Simulation summary

r²SCAN+D3(BJ) predicts that a two-dimensional crystal of VPtS₄ (#12) (1-layer-thick film) has a DOS within ~0.2 eV of EF of 0.220 states/eV per atom, a spin polarization ratio near the Fermi energy of 58.63 % and a largest atomic spin magnetic moment of 1.109 μ_B.

BEEF-vdW gives a (11-20)-oriented Rh₃Cu surface (#166) (6.7 Å thick film) a DOS within ~0.2 eV of EF of 1.611 states/eV per atom.

WC gives the (0001) surface of Nb3W4 (R-3m) (12.9 Å film) a DOS within ~0.2 eV of EF of 0.725 states/eV per atom.

PBEsol predicts that Ti3Al (I4/mmm) has a DOS within ~0.2 eV of EF of 1.042 states/eV per atom and a mean magnitude of the group velocity on the Fermi surface of 2.152 10⁵ m/s.

r2SCAN gives a (001)-oriented Pd₄Au₃ surface (#71) (9.9 Å thick film) a DOS within ~0.2 eV of EF of 1.032 states/eV per atom.

HSE06 gives the (100) surface of Ni4Cu3Al (I4/mmm) (7.2 Å film) a DOS within ~0.2 eV of EF of 0.319 states/eV per atom.

r2SCAN gives a (100)-oriented Nb₂W₃Mo₆ surface (#12) (14.2 Å thick film) a DOS within ~0.2 eV of EF of 0.595 states/eV per atom.

LDA predicts that a film, in (100) orientation, of SrScIn (film thickness ~7 Å, plane indexed on the ordered lattice, Mg replacing the outermost In atoms) has a DOS within ~0.2 eV of EF of 1.405 states/eV per atom.

MS-B86bl gives a (11-20)-oriented ZrTiNb₂N₄ surface (#156) (4.5 Å thick film) a DOS within ~0.2 eV of EF of 0.611 states/eV per atom.

LDA predicts that CuZrP₂ (#129) has a DOS within ~0.2 eV of EF of 0.333 states/eV per atom.

HSE12 gives a (11-20)-oriented La₂PtAl surface (#160) (13.6 Å thick film) a DOS within ~0.2 eV of EF of 0.555 states/eV per atom.

SG4 predicts that the (10-10) surface of Ti3Nb3GeSi2 (P-62m) (5.9 Å film) has a DOS within ~0.2 eV of EF of 1.269 states/eV per atom.